Simulation summary

a-In–Ga–Zn–O with cation ratio In:Ga:Zn = 4:2:3, O atom (bonded to 4 In; 2.97 Å from the defect) at interstitial H (charge +1; as a hydroxyl; nearest metals Zn at 2.5 Å, In at 2.6 Å, Ga at 2.6 Å, In at 3.3 Å and Ga at 3.4 Å) | r²SCAN (remark: such values missed their lab check; a learned potential made the glass; includes a lasting rearrangement of the glass) | ¹⁷O quadrupolar coupling constant C_Q: 2.48 MHz | asymmetry parameter η of the electric field gradient tensor: 0.13
Si-doped t-ZrO2 (P42/nmc) with 6.25% cation substitution and 3.12% of O sites vacant, the vacancies left uncompensated, fully relaxed Zr30Si2O62 supercell, one special quasi-random structure | HSE (remark: the same calculation in r2SCAN+rVV10 missed its lab check) | mean static dielectric constant at fixed strain: 53.2 | smallest principal value of ε_r^S (static): 27.3 | second-largest principal static permittivity at constant strain: 42.5 | highest principal component of the static clamped-strain permittivity: 89.7
beta-Si3N4, As atom occupying a N lattice site, charge -1, spin 1/2, on the N site with 3 Si at a mean 1.74 Å, about C1 symmetry, nucleus: N with 3 Si at 1.71 to 1.76 Å, 1.76 Å from the atom with the most spin | HSE (remark: this charge is never the stable one) | isotropic part of the nitrogen-14 hyperfine tensor: 81.3 MHz | axial part b of the ¹⁴N hyperfine interaction (A∥ = a_iso + 2b): 3.60 MHz | site spin magnetisation (Voronoi-cell integration): 0.098 electrons | s-projected spin magnetization within the atom's PAW sphere: 0.025 electrons | integrated p spin density inside the atomic PAW sphere: 0.045 electrons
a-In–Ga–Zn–O with cation ratio In:Ga:Zn = 3:1:1, O atom (bonded to 2 In, 1 Ga and 1 Zn; 3.15 Å from the defect) at interstitial H (charge +1; as a hydroxyl; nearest metals In at 2.4 Å, In at 2.8 Å, Zn at 2.8 Å, In at 2.8 Å and In at 2.9 Å) | HSE06 on r²SCAN geometries (remark: such values missed their lab check; a learned potential made the glass) | ¹⁷O quadrupolar coupling constant C_Q: 2.80 MHz
2H-MoS2:Ta (P63/mmc, [Ta] = 3.7×10²⁰ cm⁻³, 2% of Mo sites), bulk layered crystal, periodic array of neutral dopants, at the undoped r2SCAN+rVV10 lattice, site symmetry -6m2 | r²SCAN+rVV10 (remark: not checked against measurements) | ⟨d_NN⟩ around Ta: 2.439 Å | Ta offset from the regular lattice position: 0.00 Å | average nearest-neighbor distance of the replaced atom in the undoped crystal: 2.405 Å
ZnTe [F-43m], Co on Zn's site at the coherent twin boundary on (111), a rotation twin, charge 0 | HSE06 on r²SCAN geometries (remark: not checked against measurements) | ΔE_seg (site adjacent to the fault plane, nearest position, negative = segregation favored): 0.010 eV | segregation energy at the lowest-energy site near the fault (negative = bound): 0.000 eV
adsorbed CH3C(CH)N on Al/Ni-terminated NiAl(110) | r²SCAN+rVV10//rev-vdW-DF2 (remark: the same calculation in rev-vdW-DF2 missed its lab check) | formation energy referenced to gas-phase CH4, NH3 and H2: 3.42 eV
reaction of adsorbed MoCl2 with adsorbed H to form adsorbed MoCl and adsorbed HCl on the Si-terminated (110) facet of Mo3Si | r²SCAN+rVV10//rev-vdW-DF2 (remark: this method puts whole depositions too far uphill) | Δ_rE for separately adsorbed species: 1.14 eV
the reaction Ni(iPr-amd)2(g) + 2 SiH4(g) → NiSi2(s) + 2 CH3CH(CH3)NCCH2(g) + 2 CH3CN(g) + C2H2(g) + 8 H2(g), iPr-amd: N,N'-diisopropylacetamidinate | optB88-vdW//rev-vdW-DF2 (remark: this method missed its lab check, putting depositions too far uphill) | reaction energy (electronic): 7.40 eV | reaction free energy ΔG(T = 200 °C, p_i = 1 bar for each gas): -0.89 eV | reaction free energy ΔG(T = 300 °C, p_i = 1 bar for each gas): -2.33 eV | reaction free energy ΔG(T = 400 °C, p_i = 1 bar for each gas): -3.78 eV
O_i in a-In-Ga-Zn-O (In:Ga:Zn = 2:1:1), incorporated as peroxide when the defect charge is 0, one O forming bonds of 2.12 and 2.22 Å to In, the other of 2.01 Å to Zn and 2.16 Å to In, Fermi level at the CB minimum, chemical potential set by ½O2 | HSE (remark: a learned potential made the glass; not checked against measurements, and a related check on crystals missed; one site in one model) | E_f (q = 0): 0.56 eV | E_f (q = -2): -0.10 eV
ALD surface step MoCl5* + H* → MoCl4* + HCl* on Mo(321) with 10.8 nm⁻² of preadsorbed H, cell cross-section 1.11 nm^2 | optB88-vdW//rev-vdW-DF2 (remark: the same calculation in rev-vdW-DF2 missed its lab check on clean surfaces' barriers; the layer rearranges into a higher form than its reference, and a lower one may exist; it may split as it lands; only an estimate, as no saddle converged) | activation barrier from reactants adsorbed at infinite separation: 1.51 eV
bare Ru(0001), reaction [C6H5N]H* + Ta(NMe2)5 → [C6H5N]Ta(NMe2)4* + HNMe2 (Ta(NMe2)5 = pentakis(dimethylamido)tantalum) at a full inhibitor layer of aniline (bound by aniline → C6H6N* + ½ H2; 1.9 per nm²), less one molecule per cell,, 1.57 nm² cell | rev-vdW-DF2//r²SCAN+rVV10 (remark: not checked against measurements) | transition-state energy relative to the separated reactants: 0.15 eV | transition-state energy relative to the adsorbed state: 1.22 eV | reaction energy from the separated reactants to the adsorbed products: -0.63 eV | overall reaction energy, separated reactants to separated products: -0.77 eV
AlCl3 on Al-terminated Al3Ta(110) | detailed balance with unit sticking on optB88-vdW//rev-vdW-DF2 (remark: the same calculation in rev-vdW-DF2 missed its lab check on binding energies) | common logarithm of the desorption rate coefficient k_des in s⁻¹ at 200 °C: -7.2 | common logarithm of the desorption rate coefficient k_des in s⁻¹ at 300 °C: -3.1 | common logarithm of the desorption rate coefficient k_des in s⁻¹ at 400 °C: -0.3
splitting of SiF3-OSi(OH)3 (model cluster for SiO2) at its Si–O bond by the OH⁻ anion together with the N(CH3)4⁺ cation in aqueous medium, 3 more waters included explicitly, 1 mol dm⁻³ etchant with its components already associated, proceeds associatively, not by the lowest path found | PBE0-D3(BJ)/SMD//B3LYP-D4 (remark: this method missed its lab check) | Gibbs free energy barrier at 25 °C (largest rise from the reactants or any preceding minimum): 69.5 kJ mol⁻¹
SiGe (F-43m) with Ga replacing 3.12% of the Si atoms (7.3×10²⁰ cm⁻³), periodically doped ordered alloy, neutral impurities, r2SCAN cell parameters from before doping, excluding SOC | r²SCAN (remark: not checked against measurements) | energy of the VBM above the Fermi level for the undoped host at the same hole concentration, assuming rigid bands: 0.296 eV | density of states at the Fermi energy for a rigid-band model of the pristine host with equal hole density: 4e+21 per eV per cm³
c-Si, interstitial W, charge +1, spin 1/2, about C3v symmetry, nucleus: Si with 4 Si at 2.34 to 2.35 Å, 4.84 Å from the atom with the most spin | r²SCAN on HSE06 geometries (remark: sensitive to the k-mesh; rough, as it's sensitive to the k-mesh; the isotropic part lacks core polarization) | ²⁹Si isotropic hyperfine coupling constant: -42.1 MHz | axial spin-dipolar term b of the ²⁹Si A-tensor (A∥ = a_iso + 2b): -7.74 MHz
am-Ga2O3, Ga atom (bonded to 4 O at 1.84 to 1.90 Å), pristine, quenched model 1 | LAK on r²SCAN geometries (remark: such values missed their lab check; a learned potential made the glass) | C_Q(⁷¹Ga): 15.7 MHz
H-covered 4H-SiC(000-1) with bilayer steps, band of the bend of SiH bonded to three C (2 modes per cell) at the reacting site before the step SiH2(g) + H* → SiH3* (at a surface Si atom at a step's edge; with very narrow terraces), 2.6 nm² cell | r²SCAN+rVV10 (remark: less sure, as it couples to atoms that were held) | intensity-weighted ⟨ν̃_harm⟩: 816 1/cm | harmonic wavenumber ν̃ of the deuterated analogue (D instead of H): 615 1/cm
dissociation of Rh(acac)3* into Rh(acac)2* and acac* on Rh(111) with 7.6 preadsorbed H atoms per nm², 1.57 nm² cell, acac: acetylacetonate | rev-vdW-DF2 (remark: this method missed its lab check on clean surfaces' barriers; any barrier to entering the layer is left out; no saddle, and the path may rise further) | maximum energy along the proposed reaction path, relative to the gas-phase reactant: -0.95 eV
gas-phase reaction WCl5(NEtMe) → WCl5 + NEtMe | a collision-limit estimate on ωB97M(2)//PBE0-D3(BJ) (remark: not checked against measurements; spin-orbit coupling is treated only roughly) | upper bound on log10(k∞/s⁻¹) at 200 °C: -4.8 | upper bound on log10(k∞/s⁻¹) at 300 °C: -0.5 | upper bound on log10(k∞/s⁻¹) at 400 °C: 2.5
Lu1 Si1 [Cmcm], crystal structure from r2SCAN, cell edges c, a, b in order of increasing length | GGA-PBEsol | a-axis ρ₀λ figure of merit in the constant-mean-free-path approximation: 43.6 ×10⁻¹⁶ Ω m² | resistivity–mean free path product for transport along b, constant-λ approximation: 29.8 ×10⁻¹⁶ Ω m² | ρ₀λ product along c (constant mean free path approximation): 7.41 ×10⁻¹⁶ Ω m² | resistivity × mean free path (constant MFP, based on direction-averaged conductivity): 15.7 ×10⁻¹⁶ Ω m²
gas-phase reaction BH2(vinyl) → BH3 + C2H2 | ωB97M-V (remark: not checked against measurements; the saddle lies below the separated products) | single-step enthalpy barrier at 298 K: 170.1 kJ mol⁻¹ | activation Gibbs energy ΔG‡ at 298 K and 1 bar for a single step: 171 kJ mol⁻¹ | activation Gibbs energy ΔG‡ at 500 K and 1 bar for a single step: 172 kJ mol⁻¹ | activation Gibbs energy ΔG‡ at 700 K and 1 bar for a single step: 173 kJ mol⁻¹ | ΔS‡ (298 K, 1 bar), one step: -5 J/(mol K)
Sb solute atom at the [001] symmetric tilt Σ5 (210) grain boundary in face-centred cubic Cu, area per solute atom of 0.86 nm² | RPBE (remark: the same calculation in r2SCAN missed its lab check) | min E_seg vs. substitutional solute in bulk Cu (E_seg < 0: segregation favored): -0.75 eV
gas-phase reaction Zr(OH)(OMe)3 → Zr(OMe)3 + OH | a collision-limit estimate on r²SCAN-D4//PBE0-D3(BJ) (remark: not checked against measurements) | upper bound on log10(k∞/s⁻¹) at 200 °C: -37.8 | upper bound on log10(k∞/s⁻¹) at 300 °C: -28.1 | upper bound on log10(k∞/s⁻¹) at 400 °C: -21.2